At the r2SCAN+rVV10 level, PdHfSe2S2 (space group No. 164) shows a net moment of 0.00 μB/atom.